First-principles data

HSE06+SOC gives In0.625Al0.375As0.25P0.75/In0.6875Ga0.3125P on In0.8125Al0.1875P(001) a CBO (In0.6875Ga0.3125P − In0.625Al0.375As0.25P0.75) of -0.289 eV, a VBO (In0.625Al0.375As0.25P0.75 − In0.6875Ga0.3125P) of -0.089 eV, a computed band gap Eg of In0.625Al0.375As0.25P0.75 of 1.885 eV and a computed band gap Eg of In0.6875Ga0.3125P of 1.507 eV.
r2SCAN+rVV10 gives a P-31m Ta2N(10-10)/Pnma Sb2S3(100) stack a minimum interfacial distance of 2.35 Å and an interfacial dipole of -0.77 eV.
r2SCAN gives H_i at the PtSi(001)/Si(001) interface (0.84×10¹⁴ cm⁻²) (remark: another sort of site lies lower; the Fermi level reaches a band edge; an idealized interface; this method failed its lab check) a ΔΦBn (doped − undoped) of -0.02 eV.
r2SCAN+rVV10 predicts that the Pb(111)/NaF(001) interface (remark: this method failed a lab check: a work of adhesion's change between two substrates) has an ideal work of separation of 0.27 J/m2, a min(W_sep, 2γ_metal) of 0.27 J/m2 and a θc of 115 degrees.
r2SCAN predicts that a film of ZrNi2Si2 on c-BN(001) has an interface energy per unit area of 3.60 J/m2.
r2SCAN+rVV10 gives Fm-3m Cu(100) on I-42m Cu2ZnGeS4(001) (remark: this method failed a lab check: work of separation) an ideal work of separation of 1.20 J/m2.
r2SCAN+rVV10 gives a Pca21 HfO2(110)/Fm-3m Ag(110) stack (remark: this method missed its lab check) a total (electronic + ionic) dielectric constant of the film's bulk phase along the interface normal of 20.6 and an optical dielectric constant of the film's bulk crystal along the film normal of 4.78.
r2SCAN gives a film of YSb on 6H-SiC(000-1) an interface energy per unit area of 1.72 J/m2.
r2SCAN with HSE06 band edges predicts that PbW on amorphous ZrO2 (remark: a learned potential made the glass; doubtful) has a Schottky barrier to the valence band of 3.70 eV.
HSE06+SOC gives the interface of Hg0.3125Mg0.6875S0.5Te0.5 with In0.25Al0.75As0.1875Sb0.8125 on a (110) InAs substrate a VBO (Hg0.3125Mg0.6875S0.5Te0.5 − In0.25Al0.75As0.1875Sb0.8125) of -0.976 eV, a computed band gap Eg of Hg0.3125Mg0.6875S0.5Te0.5 of 1.622 eV and a computed band gap Eg of In0.25Al0.75As0.1875Sb0.8125 of 1.282 eV.
r2SCAN+rVV10 gives Ia-3 La2O3(110) on Cmcm InI(001) an ideal work of separation of 0.74 J/m2, a minimum interfacial distance of 2.14 Å and an interfacial dipole of -2.12 eV.
r2SCAN with HSE06 band edges gives crystalline Nb3TaN4 on amorphous HfO2 with 2 O/nm² between them (remark: a learned potential made the glass; doubtful) a Schottky barrier to the valence band of 3.542 eV.
r2SCAN gives a crystalline IrNi electrode on a-ZrO2, with 7 interfacial O atoms per nm² (remark: a learned potential made the glass; this method failed its lab check) an effective gate work function φm,eff of 5.473 eV.
r2SCAN+rVV10 with HSE06 band edges gives a vertical GeS/SnSb2Te4 heterostructure of monolayers (remark: this method failed a lab check: barrier for holes) a VBO (SnSb2Te4 − GeS) of 0.499 eV.
r2SCAN+rVV10 with HSE06 band edges predicts that the P42/nmc ZrO2(101)/C2/m AlNbO4(001) heterojunction has a VBO (ZrO2 − AlNbO4) of -0.16 eV and a CBO (ZrO2 − AlNbO4) of 0.41 eV.
r2SCAN+rVV10 with HSE06 band edges predicts that the Fd-3m MgIn2S4(100)/P-1 HfZrO4(001) [baddeleyite (001)] heterojunction has a VBO (MgIn2S4 − HfZrO4) of 0.90 eV and a CBO (MgIn2S4 − HfZrO4) of -1.74 eV.
r2SCAN+rVV10 gives P4/nmm PaAs2(001) on I4/mcm Fe2B(101) an ideal work of separation of 2.58 J/m2, a minimum interfacial distance of 2.12 Å and a contact potential across the interface of 0.48 eV.
HSE06+SOC predicts that the interface of Al0.75Ga0.25As0.3125P0.5625Sb0.125 with Ge on a (110) Ge substrate has a VBO (Al0.75Ga0.25As0.3125P0.5625Sb0.125 − Ge) of -1.077 eV, a computed band gap Eg of Al0.75Ga0.25As0.3125P0.5625Sb0.125 of 1.755 eV and a computed band gap Eg of Ge of 0.716 eV.
r2SCAN+rVV10 predicts that a Pmmn Cu3Sn(100)/Pnma YFeO3(110) stack (remark: this method failed a lab check: work of separation) has an ideal work of separation of 0.92 J/m2.
r2SCAN+rVV10 gives a R-3c ScBO3(10-14)/Pnma ScAlO3(100) stack an ideal work of separation of 1.92 J/m2, a minimum interfacial distance of 2.03 Å and an interfacial dipole of 0.25 eV.
r2SCAN predicts that Ti3Mn on amorphous HfSiO4 (remark: a learned potential made the glass; this method failed a lab check: effective work function on HfO₂) has an effective gate work function φm,eff of 3.914 eV.
r2SCAN+rVV10 gives P3121 BaZnO2(10-10) on I4/mmm Bi2O2Se(101) an ideal work of separation of 1.12 J/m2, a minimum interfacial distance of 2.00 Å and an interfacial dipole of -0.68 eV.
r2SCAN+rVV10 gives an Imma Zn2SnO4(010) [spinel (110)]/P21/c As2Se3(010) stack an ideal work of separation of 0.67 J/m2, a minimum interfacial distance of 1.83 Å and an interfacial dipole of -0.21 eV.
r2SCAN+rVV10 with HSE06 band edges gives Pm-3m LaSn3(110)/P21/c Ca3WO6(10-1) (remark: this method failed a lab check: a barrier's change between two metals on one substrate) a Schottky barrier to the conduction band of 0.44 eV and a Schottky barrier to the valence band of 4.18 eV.
r2SCAN+rVV10 with HSE06 band edges gives the Cmc21 Ca3Ti2O7(100)/P4/nmm SrTiN2(001) heterojunction a VBO (Ca3Ti2O7 − SrTiN2) of -1.87 eV and a CBO (Ca3Ti2O7 − SrTiN2) of 0.24 eV.
r2SCAN+rVV10 with dielectric-dependent hybrid r2SCAN band edges predicts that the I-42d CuInTe2(110)/F-43m GaSb(110) heterojunction (remark: this method missed its lab check) has a CBO (CuInTe2 − GaSb) of -0.08 eV.
r2SCAN+rVV10 gives an Im-3m Nb(110)/P63/mmc MoSe2(0001) stack (remark: this method failed a lab check: work of separation) an ideal work of separation of 1.53 J/m2.
r2SCAN+rVV10 gives a Pnma TiSi(110)/Pm-3m YPd3(110) stack an ideal work of separation of 3.73 J/m2, a minimum interfacial distance of 2.25 Å and a contact potential across the interface of -0.15 eV.
HSE06 with r2SCAN's spin-orbit shift predicts that SbI3 on SnS has a computed band gap Eg of SnS of 2.126 eV and a computed band gap Eg of SbI3 of 2.416 eV.
r2SCAN+rVV10 predicts that Pm-3n V3Sb(100) on Cmcm ScSi(001) has an ideal work of separation of 3.03 J/m2, a minimum interfacial distance of 2.36 Å and a contact potential across the interface of -0.23 eV.
r2SCAN predicts that interfacial N occupying Ge or Si lattice sites in the SiO2/Si0.5Ge0.5(001) heterostructure (0.81×10¹⁴ cm⁻²) (remark: another sort of site lies lower; an idealized interface; this method failed its lab check) has a ΔE_seg (Si0.5Ge0.5 bulk → interface) of -1.95 eV and a dopant-induced potential step at the SiO2/Si0.5Ge0.5 interface (positive when SiO2 bands rise relative to Si0.5Ge0.5) of -0.05 eV.
r2SCAN+rVV10 gives Pnma Sr2Ge(100) on P21/c La2SiO5(10-1) an ideal work of separation of 0.84 J/m2, a minimum interfacial distance of 2.40 Å and an interfacial dipole of -0.34 eV.